First-principles data

compound & space group & case & functional & work function [eV] & experiment \\
\hline
Fe1 Hf4 Pt1(101) slab & No. 124 & 6.3 Å film & vdW-DF3-opt2 & 4.1 & - \\
BaRhPdSb2 & - & (100) film, about 9 Å thick (on the ordered crystal's own axes) & mBEEF & 4.0 & - \\
Ga1 Ni2 V1(100) slab & No. 139 & 5.9 Å film & HSE06 & 4.6 & - \\
Hf4 N5 Nb1(001) slab & No. 87 & 4.5 Å film & PBEsol & 2.9 & - \\
Ni3 W1 Zn2(110) slab & No. 123 & 7.5 Å film & HSE06 & 4.5 & - \\
Al2 Co3 Ga2(0001) slab & No. 166 & 6.4 Å film & SOGGA & 4.7 & - \\
Ga5 Ru6 Ta1(010) slab & No. 65 & 12.8 Å film & PBEsol & 4.8 & - \\
Bi2AsTe & R-3m & (10-10) surface, 6.5 Å film & PBEsol & 4.4 & - \\
CrAl2 & I41/amd & (001) surface, 11.5 Å film & HISS & 4.5 & - \\
In1 Pt1 Sr1(10-10) slab & No. 189 & 19.7 Å film & HSE06 & 2.5 & - \\
MoSi2 & Pnma & (001) surface, 16.7 Å film & BLYP & 3.4 & MoSi2 (I4/mmm): work function = 4.5 eV (approximate mid-value of reported values) \\
Mg1 Sc1 Zr2 & - & (110)-oriented slab, about 9 Å thick, with Li for the outermost Mg & HISS+SOC & 3.5 & - \\
CaLaAuZn & F-43m & (110) surface, 10.3 Å film & r2SCAN+SOC & 2.9 & - \\
Sc5GeS5 & C2/m & (010) surface, 7.8 Å film & v2-sregTM & 3.7 & - \\
Na1 O3 Os1(100) slab & No. 62 & 5.4 Å film & HSE06 & 5.0 & - \\
V2Se & P4/nmm & sheet, 2 layers & HSE06+D3(BJ) & 4.0 & - \\